Computed values

Formula; Space group; Theory; Bulk density of states at the Fermi level [states/(eV atom)]
tetragonal W2N; I4_1/amd; RPBE on rescaled r²SCAN geometries; 0.553